Task: estimate the RPA+ on HSE06's orbitals result for Mo_i migration in zinc blende BAs (net charge 0) (remark: In r2SCAN the search met a form with two or more host atoms on other elements' sites, 2.7 eV under the path's top; r2SCAN's value in the smaller cell, where this and the later corrections are taken, differs from the larger cell's by 0.26 eV; this method missed its lab check).
Answer: E_mig for diffusion in three dimensions 3.61 eV

Task: estimate the r²SCAN+rVV10 result for the (10-1) surface of monoclinic Ca2ScHfBi4 (P2/m) (Bi-terminated, with CaHf beneath).
Answer: electron work function 4.54 eV

Task: estimate the DD-RSH-CAM result for K at the Ba position in orthorhombic BaNdGaO4 (P2_12_12_1) (remark: 4f levels left out).
Answer: (1-/1+) transition level above the valence band 1.72 eV and (1-/1+) transition level below the conduction band 5.03 eV

Task: estimate the DFT-HSE06 result for the (011) surface of monoclinic SrLaBi2S6 (P2_1/c) (S-terminated, with S and Bi beneath, from the bulk band edges).
Answer: electron affinity χ 4.01 eV

Q: What does r²SCAN+rVV10 with HSE06 band edges give for the As vacancy in rhombohedral CdAlAsSe (R3m) (remark: further charges may be stable)?
A: The (1+/3+) transition level above the valence band is 0.35 eV, the (1+/3+) transition level below the conduction band is 1.66 eV, the (0/1+) donor level above the valence band is 1.13 eV, the (0/1+) donor level below the conduction band is 0.88 eV, the (1-/0) acceptor level above the valence band is 1.46 eV and the (1-/0) acceptor level below the conduction band is 0.55 eV.

Task: estimate the DFT-r2SCAN result for a single antimony impurity atom in fcc Pd (remark: it replaces Pd).
Answer: impurity solution energy relative to its pure element -1.83 eV, enthalpy of dissolution per solute atom at saturation 0.09 eV and solute relaxation volume 3.7 Å³ per solute atom

Q: What does DFT-r2SCAN give for the (001) surface of orthorhombic Co2B (Fddd) (terminated by 2 Co, with Co beneath)?
A: The electron work function is 4.69 eV.

Task: estimate the r²SCAN with HSE06 band edges result for O at the F position in monoclinic Ag3HfF7 (Cm) (4b position, fractional coordinates 0.36, 0.19, 0.86).
Answer: no. of unpaired electrons for defect charge +1 2, no. of unpaired electrons for defect charge 0 1 and no. of unpaired electrons for defect charge -1 0.00